Computed values

## a Ge dangling bond (backed by two Si and one Ge) with added OH near the interface of SiO2 on relaxed Si0.5Ge0.5(001), 0.5 Å into the Si0.5Ge0.5 from interface 2
r2SCAN results
remark: one site in one model; one charge is only metastable; a lower structure may be missing; the passivant doesn't stay bonded at the defect; the defect moves or rebonds away from this site; its rebonding leaves an atom further out short of a bond; the same calculation in HSE06 missed its lab check
Fermi level position above the Si0.5Ge0.5 VBM where the stable charge state changes between 0 and -2: 0.88 eV